DFT results

PdPtGe (P63mc), As substituting for Ge, 1 in 12 / r2SCAN / lattice constant a: 4.098 Å / lattice constant c: 6.602 Å / mean distance from the doped site to its 7 nearest neighbours: 2.517 Å / change in volume per atom: 0.148 %
ZrGeO4 (C2/c), Ir substituting for Ge, 1 in 4 / HSE06 / lattice constant a: 7.129 Å / lattice constant b: 10.48 Å / lattice constant c: 5.006 Å / mean distance from the doped site to its 4 nearest neighbours: 1.957 Å / change in volume per atom: 1.529 %
AgCu$_{3}$Al$_{6}$ (P3m1), Zn$_{Cu}$ defect (site 1 of 3), 1 in 12 / r2SCAN / lattice constant a: 4.173 Å / lattice constant c: 10.24 Å / mean distance from the doped site to its 11 nearest neighbours: 2.692 Å / change in volume per atom: 0.864 %
Ni$_{4}$Cu$_{3}$Al$_{7}$ (Amm2), Ge$_{Al}$ defect (site 2 of 7), 7.14% Ge / r2SCAN / lattice constant a: 2.942 Å / lattice constant b: 4.083 Å / lattice constant c: 28.52 Å / mean distance from the doped site to its 8 nearest neighbours: 2.489 Å / change in volume per atom: 0.402 %
Al$_{7}$P$_{2}$As$_{5}$ (I$\bar{4}$m2) / HSE06 / lattice constant a: 3.977 Å / lattice constant c: 39.32 Å
Mo$_{5}$Cr$_{3}$N$_{8}$ (P3m1) / r2SCAN / lattice constant a: 2.804 Å / lattice constant c: 21.83 Å
ordered Mg$_{0.5}$Cd$_{0.5}$S$_{0.75}$Se$_{0.25}$ (P3m1), In$_{Cd}$ defect (next to 1 S and 3 Se), 1 in 8 / r2SCAN / lattice constant a: 4.134 Å / lattice constant c: 13.58 Å / mean distance from the doped site to its 4 nearest neighbours: 2.706 Å / change in volume per atom: 1.016 %
Ru$_{5}$Co (P$\bar{3}$m1), Ni$_{Co}$ defect, 16.7% Ni / PBEsol / lattice constant a: 2.673 Å / lattice constant c: 25.01 Å / mean distance from the doped site to its 12 nearest neighbours: 2.608 Å / change in volume per atom: 0.051 %
infinite-layer CaCuO$_{2}$, Co$_{Cu}$ defect, 1 in 8 / r2SCAN / lattice constant a: 3.843 Å / lattice constant c: 3.159 Å / mean distance from the doped site to its 4 nearest neighbours: 1.883 Å / change in volume per atom: 0.382 %
CaTiP2O8 (C2/m) / HSE06 / lattice constant a: 8.043 Å / lattice constant b: 5.218 Å / lattice constant c: 7.054 Å
LiCrS$_{2}$ (C2/m) / PBEsol / lattice constant a: 5.819 Å / lattice constant b: 3.442 Å / lattice constant c: 5.959 Å
InGa$_{2}$NAs$_{2}$ (Imm2), Si$_{Ga}$ defect (next to 4 As), 25% Si / r2SCAN / lattice constant a: 3.795 Å / lattice constant b: 3.851 Å / lattice constant c: 16.42 Å / mean distance from the doped site to its 4 nearest neighbours: 2.352 Å / change in volume per atom: -0.001 %
RuCuO4, (010) film, about 9 Å thick ({100} on the underlying tetragonal axes) / PBEsol / lattice constant a: 5.341 Å / lattice constant b: 5.492 Å / mean distance to the nearest neighbour: 1.831 Å / height between the outermost atoms: 9.083 Å
VNiGa (P63/mmc) / r2SCAN / lattice constant a: 4.120 Å / lattice constant c: 5.102 Å / density: 7.943 g/cm³ / mean distance to the nearest neighbour: 2.436 Å / shortest distance between two atoms: 2.379 Å
Co$_{2}$PtNiAl$_{4}$ (R$\bar{3}$m) / r2SCAN / lattice constant a: 4.124 Å / lattice constant c: 20.25 Å
AlB2-type NbB$_{2}$ (P6/mmm), Ga$_{Nb}$ defect, 12.5% Ga / r2SCAN / lattice constant a: 3.071 Å / lattice constant c: 3.392 Å / mean distance from the doped site to its 12 nearest neighbours: 2.452 Å / change in volume per atom: 0.071 %